DFT results

Formula	System	Theory	Remark	Result
the Σ59 (3 3 10)[1-10] symmetric tilt grain boundary in bcc W	-	GGA-PBEsol	not checked against measurements	work of separation (W_sep) 5.47 J m-2
isolated Fe⁰–Cs⁰ atom pair	lowest-energy state found, zero impact parameter, as a function of c.m. collision energy	scalar-relativistic PBE0	not checked against measurements	classical turning point at 1 eV 2.181 Å; classical turning point at 3 eV 1.935 Å; classical turning point at 10 eV 1.640 Å; classical turning point at 30 eV 1.378 Å; classical turning point at 100 eV 1.098 Å; classical turning point at 300 eV 0.865 Å
clean Mo(110)	C atom (in C6H5S; bonded to H and 2 C, and to Mo of the surface; C-C 1.43 to 1.44 Å, C-surface Mo 2.55 Å; one of 2 alike) of reacted PhSH (split into C6H5S (on Mo) and H (on Mo)), 0.89 nm⁻² coverage	r2SCAN+rVV10	other products may be lower	bond distance R(C–H) 1.09 Å; z coordinate relative to the highest non-hydrogen atom of the slab without adsorbate 2.2 Å
hydrogen-covered 4H-SiC(0001)	reaction NH3(g) + H* → NH2* + H2(g) (exchange with a surface group; the two bonds swap partners) at a surface Si atom, lateral cell area of 0.98 nm²	ωB97M-V//r2SCAN+rVV10	not checked against measurements	E_a (relative to the adsorbed state) 1.60 eV; E_TS relative to separated reactants 1.49 eV; reverse barrier from the adsorbed products 2.07 eV; overall reaction barrier, maximum energy rise from any state to a subsequent state, including product desorption 1.60 eV
slab model of the orthorhombic Pca21 HfO2 (101) surface (free-standing, 8 cation layers)	polar axis along c, 2 H2O adsorbed on each surface and 1 H⁺ transferred from the positive to the negative surface per 36 Å² cell	r2SCAN+rVV10	not checked against measurements	mean bond distance to the cation for 1-coordinate H2O on the negatively polarised face 2.25 Å; average Bader charge of H2O coordinated to 1 cation on the negatively polarized surface 0.02 e
amorphous indium gallium zinc oxide with an atomic ratio of In:Ga:Zn = 2:1:2	O atom (bonded to 1 In, 1 Ga and 2 Zn; to 1 In, 1 Ga and 3 Zn without the defect; 3.41 Å from the defect) at an O vacancy (charge +2; the missing O was bonded to 1 In and 2 Ga; nearest metals Ga at 2.6 Å, In at 2.7 Å, Ga at 2.8 Å, Zn at 3.3 Å and Ga at 3.3 Å)	r²SCAN	not checked against measurements; a learned potential made the glass; without the cell's charged background, about 0.2 eV higher per unit of positive charge; with the core hole its sign may differ	O 1s BE shift (initial state only) vs. mean O BE of the defect-free film -0.37 eV; defect-induced initial-state shift in the O 1s binding energy of the same atom 0.15 eV
reaction 2 IrAl(s) + IrF6(g) → 2 AlF3(s) + 3 Ir(s)	-	RPBE//rev-vdW-DF2	this method missed its lab check, putting depositions too far uphill	electronic energy of reaction -13.09 eV; Gibbs free energy change at 200 °C for gaseous reactants and products each at 1 bar -11.91 eV; Gibbs free energy change at 300 °C for gaseous reactants and products each at 1 bar -11.68 eV; Gibbs free energy change at 400 °C for gaseous reactants and products each at 1 bar -11.46 eV
gas-phase reaction ZnCl2(thf) → ZnCl2 + THF	thf: tetrahydrofuran	a collision-limit estimate on PBE0-D3(BJ)	not checked against measurements	log10 of the upper-bound first-order rate constant (s⁻¹) in the high-pressure limit at 200 °C 9.3; log10 of the upper-bound first-order rate constant (s⁻¹) in the high-pressure limit at 300 °C 10.7; log10 of the upper-bound first-order rate constant (s⁻¹) in the high-pressure limit at 400 °C 11.7
bare TiN(100) surface	reaction [C2H2N3]* + Ru(tmm)(CO)3 → [C2H2N3]Ru(tmm)(CO)2* + CO (Ru(tmm)(CO)3 = tricarbonyl(trimethylenemethane)ruthenium) at a full inhibitor layer of 1,2,4-triazole (bound by triazole → C2H2N3* + ½ H2; 5.6 per nm²), less one molecule per cell,, supercell area 1.78 nm², p_gas = 10 Pa	transition-state theory on rev-vdW-DF2//r2SCAN+rVV10	not checked against measurements; its electronic state is in doubt; with estimated vibrations	Arrhenius activation energy E_a with the adsorbed state as initial state, T = 250 °C 1.42 eV; log10(k/s⁻¹) from the adsorbed state at 250 °C -2.4; log10 k_r (reverse reaction, k_r in s⁻¹) at 250 °C 8.0; base-10 logarithm of the reactive sticking coefficient, 250 °C -14.2
monoclinic ZrO2	interstitial H atom complexed with a Si dopant on a Zr site, C1-symmetric defect with net charge -1	r²SCAN	-	length of the defect's Si-H bond 1.403 Å; net μ_spin 0 μ_B
SiHCl2 adsorbed on Si-terminated NbSi2(10-12)	-	rev-vdW-DF2	-	shortest Si(adsorbate)–Si(surface) bond length 2.33 Å; minimum adsorbate–surface Si–Nb distance 2.81 Å; minimum adsorbate–surface H–Nb distance 2.02 Å; intra-adsorbate Cl–Si bond length 2.07 Å; intra-adsorbate Si–H bond length 1.59 Å
gaseous TiI3	-	ωB97M-V//PBE0-D3(BJ)	-	ground-state spin multiplicity, M = 2S + 1 2